First-principles data

rev-vdW-DF2//r2SCAN+rVV10 gives the reaction O-H* + VCl4 → O-VCl3* + HCl (first ligand exchange) on hydroxylated α-Al2O3(0001), with 15.3 bridging OH per nm² (1.37 nm² cell) (remark: not checked against measurements; other bonds change too) an E_ads before reaction (negative = bound) of -1.62 eV, a ΔE_rxn from the separated reactants to the separated products of -0.68 eV, a reaction energy ΔE, separated reactants → adsorbed products (before desorption) of -1.14 eV and a desorption energy of the volatile product of 0.46 eV.

LDA + Kubo-Greenwood on PBEsol geometries predicts that a random distribution of interstitial carbon in cobalt aluminide (Pm3̄m, cubic) (2.8 per 100 lattice sites, begun with parallel moments, atoms at rest, averaged over directions) (remark: not checked against measurements) has a residual electrical resistivity of the up-spin subband alone (initial moments taken as spin up) of 200 μΩ cm and a ρ_0↓ (↓ = spin antiparallel to the starting moments) of 200 μΩ cm.

r2SCAN on HSE06 geometries predicts that Sc on Al's site next to Y on Al's site in wurtzite AlN (P63mc) (charge -1, spin 1/2, about C1 symmetry, nucleus: Sc with 4 N at 2.04 to 2.11 Å, part of the defect and with the most spin) (remark: not checked against measurements; the sign means little, as η is near 1) has a scandium-45 quadrupole coupling constant (QCC) of -16.2 MHz.

HSE06 predicts that an In vacancy near the interface of HfO₂ on In-terminated InAs(001) (3.5 Å into the InAs from interface 2, the lower cation-terminated (001) face of InAs against HfO2, at a site bonded to 4 As) (remark: one site in one model; a metastable level; not converged with the cell's size; this method missed its lab check) has an ε(0/-1) − E_VBM, InAs of 0.18 eV, an E_C − E_t (0/-1, InAs) of 0.06 eV, an ε(0/-1) − E_VBM, a-HfO₂ of 2.30 eV and a thermodynamic transition level (0/-1), energy below the conduction band minimum of amorphous HfO₂ of 3.25 eV.

HISS predicts that a missing Ge atom close to the GeO₂/Ge(001) heterointerface (3.5 Å into the Ge from interface 1, at a site bonded to 4 Ge) (remark: one site in one model; one charge is only metastable; a nearby site is lower; a lower state of another sort isn't counted; not converged with the cell's size; the same calculation in HSE06 missed its lab check) has an E_t − E_v (+1/0), Ge of -0.09 eV and an E_t − E_v (0/-1), Ge of -0.02 eV.

r2SCAN+rVV10 gives a gain peak (mostly the rock of CH3 bonded to N; the lower in wavenumber of 2 such) in the infrared difference spectrum (after less before, reacting groups only, field normal to the surface, 20 cm-1 line width) of the step HfCp(NMe2)3 → Hf(C5H5)(NMe2)2* + NMe2* on p(2×2) buckled-dimer reconstruction of clean Si(100) (1.2 nm² cell) (remark: not checked against measurements; the product may have lower forms) an infrared intensity per cell of a single line as high as the gain peak of 2.9 km/mol.

PBEsol predicts that Co (P63/mmc) (under a constant hydrostatic pressure of 4 GPa, in tension along [0001], other stresses relaxed, stress and strain counted from the hydrostatic state) (remark: past the first instability in PBEsol) has a ρv² of the slowest elastic wave at 12.5% elongation of 35.0 GPa and a ρv² of the slowest elastic wave at 20% elongation of -2.4 GPa.

r²SCAN gives a substitutional Ir impurity at the Ti site in tetragonal barium titanate (remark: the perfect host is probably unstable at 0 K; the spin is unsure) an on-site magnetic moment of Ir in the +2 charge state, integrated over the PAW sphere of 1.47 Bohr magnetons, an on-site magnetic moment of Ir in the +1 charge state, integrated over the PAW sphere of 1.07 Bohr magnetons and an on-site magnetic moment of Ir in the 0 charge state, integrated over the PAW sphere of 0.59 Bohr magnetons.

r2SCAN+rVV10 predicts that the band of the scissor of NH2 bonded to Si (mixed with the scissor of NH2 bonded to Hf; 3 modes per cell) at the reacting site before the step N-H* + N-Hf(NH2)3* → (N)2Hf(NH2)2* + NH3 (earlier: HfCl4 binds at N-H and loses Cl as HCl, then NH3 replaces the grafted group's Cl with NH2, releasing HCl (three times)) on β-Si₃N₄(0001) covered with NH₂ (6.0 nm⁻²) and NH (6.0 nm⁻²) (1.5 nm² cell) has an assigned motion's contribution to the vibrational band of 69 %.

r2SCAN+rVV10 gives (0001)-oriented wurtzite Al₀.₆₇Sc₀.₃₃N between short-circuited titanium-terminated TiN(111) electrodes (8 cation planes thick, ordered alloy with zigzag chains of the rarer cation, rock-salt TiN strained to fit the film, abrupt single-domain model, with 1/3 N removed and 1/3 O added for each outermost cation at its top interface, polarized away from the top interface, planes counted from the interface that the polarization points away from) (remark: not checked against measurements; the electrode is strained by up to 5.6%) a polar cation–anion off-centring along the film normal in cation layer 2 of 0.55 angstrom, a polar cation–anion off-centring along the film normal in cation layer 3 of 0.54 angstrom, a polar cation–anion off-centring along the film normal in cation layer 4 of 0.55 angstrom, a polar cation–anion off-centring along the film normal in cation layer 5 of 0.55 angstrom, a polar cation–anion off-centring along the film normal in cation layer 6 of 0.55 angstrom and a polar cation–anion off-centring along the film normal in cation layer 7 of 0.54 angstrom.

r²SCAN gives an O atom (bonded to 2 In and 2 Zn; 2.61 Å from the defect) (the higher in shift of 2 such) at interstitial H (charge -1; as H on metal; nearest metals In at 1.9 Å, In at 2.0 Å, Zn at 2.3 Å, Zn at 2.8 Å and In at 3.2 Å) in amorphous In-Ga-Zn oxide (In:Ga:Zn = 3:1:2) (remark: not checked against measurements; a learned potential made the glass; usually not the lowest form at this charge; without the cell's charged background, about 0.2 eV higher per unit of positive charge; with the core hole its sign may differ) a ΔE_B(O 1s, initial state) with respect to the pristine-film O average of 0.12 eV and an initial-state O 1s core-level binding energy shift relative to the same atom in the defect-free structure of -0.40 eV.

RPBE ΔSCF on r2SCAN+rVV10 geometries gives a C atom (bonded to H, N and C, and to Si of the surface) of intact adsorbed pyrrole on clean (010) face of orthorhombic NiSi (Pnma, shortest axis b) (coverage 0.89 per nm²) (remark: its lab check passed, but had no case like this; the thin slab distorts; the surface is metastable, as it has a lower form) a C 1s BE (vs. E_F, one-point calibration to experiment) of 285.41 eV.